Simulation summary

According to HSE06 + transition-state theory with r²SCAN prefactors, interstitial H in amorphous In-Sn-Zn oxide (In:Sn:Zn = 1:1:1) (150-atom sample no. 6) (remark: a learned potential made the glass; the activation energy is too high, to judge by measurements on In-Ga-Zn oxides) has a lg(D / cm² s⁻¹) at 100 °C for q = +1 of -19.7, a lg(D / cm² s⁻¹) at 200 °C for q = +1 of -15.8, a lg(D / cm² s⁻¹) at 300 °C for q = +1 of -13.3 and a lg(D / cm² s⁻¹) at 400 °C for q = +1 of -11.5.
According to r²SCAN + transition-state theory, O-vacancy defect in a-InGaZnO4 cooled at 270 K ps⁻¹ (realization no. 8 of the 168-atom cell) (remark: a learned potential made the glass; not checked against measurements; corrected for the glass's own relaxation) has a log10 D (cm²/s) at 100 °C, EF at the CBM, with trapping in charge state 0 of -16.7, a log10 D (cm²/s) at 200 °C, EF at the CBM, with trapping in charge state 0 of -13.4, a log10 D (cm²/s) at 300 °C, EF at the CBM, with trapping in charge state 0 of -11.4 and a log10 D (cm²/s) at 400 °C, EF at the CBM, with trapping in charge state 0 of -10.0.
According to HSE06 + transition-state theory with r²SCAN prefactors, O vacancy in amorphous In–Ga–O with a cation ratio In:Ga of 1:2 (mean over samples) (remark: a learned potential made the glass; not checked against measurements) has a log10 D (cm²/s) at 100 °C, EF at the CBM, with trapping in charge state 0 of -21.4.
At the HISS + transition-state theory with r²SCAN prefactors level, H interstitial in an amorphous In-Hf mixed oxide (In:Hf = 5:1 by moles of metal) (mean over samples) (remark: a learned potential made the glass; the activation energy is too high, to judge by measurements on In-Ga-Zn oxides) shows a lg(D / cm² s⁻¹) at 100 °C for q = +1 of -19.6, a lg(D / cm² s⁻¹) at 200 °C for q = +1 of -15.7, a lg(D / cm² s⁻¹) at 300 °C for q = +1 of -13.1 and a lg(D / cm² s⁻¹) at 400 °C for q = +1 of -11.2.
At the HISS + transition-state theory with r²SCAN prefactors level, interstitial H in amorphous Ga2O3 (180-atom sample no. 8) (remark: a learned potential made the glass; the activation energy is too high, to judge by measurements) shows a lg(D / cm² s⁻¹) at 100 °C for q = +1 of -17.5, a lg(D / cm² s⁻¹) at 200 °C for q = +1 of -14.4, a lg(D / cm² s⁻¹) at 300 °C for q = +1 of -12.4 and a lg(D / cm² s⁻¹) at 400 °C for q = +1 of -11.0.
According to HISS + transition-state theory with r²SCAN prefactors, oxygen vacancy in 3:1:1 amorphous In-Ga-Zn oxide (In:Ga:Zn cation ratio) (realization no. 4 of the 168-atom cell) (remark: a learned potential made the glass; not checked against measurements) has a lg(D / cm² s⁻¹) at 100 °C for q = +2 of -19.8, a lg(D / cm² s⁻¹) at 200 °C for q = +2 of -15.6, a lg(D / cm² s⁻¹) at 300 °C for q = +2 of -12.8 and a lg(D / cm² s⁻¹) at 400 °C for q = +2 of -10.9.